Computed values

Sc in place of one Nb atom in the top plane of the Nb(110) surface
functional: rev-vdW-DF2
vertical position of Sc above the clean surface's outermost atoms: 0.33 Å
distance of Sc from the ideal lattice position: 0.33 Å
r(Sc–nearest Nb): 2.99 Å
Bader charge on Sc: 1.02 e
maximum relaxation distance of any host atom: 0.13 Å

Sc in place of one Ti atom 1.8 Å below the Si-terminated C54-TiSi2(111) surface, axes a < b < c
functional: rev-vdW-DF2
remark: the clean surface is partly reconstructed
vertical position of Sc above the clean surface's outermost atoms: -1.59 Å
distance of Sc from the ideal lattice position: 0.17 Å
r(Sc–nearest Si): 2.67 Å
r(Sc–nearest Ti): 3.09 Å
Bader charge on Sc: 1.32 e
maximum relaxation distance of any host atom: 0.15 Å

Sc in place of one Mo atom 1.4 Å below the Mo(100) surface
functional: rev-vdW-DF2
vertical position of Sc above the clean surface's outermost atoms: -1.30 Å
distance of Sc from the ideal lattice position: 0.14 Å
r(Sc–nearest Mo): 2.76 Å
Bader charge on Sc: 1.19 e
maximum relaxation distance of any host atom: 0.58 Å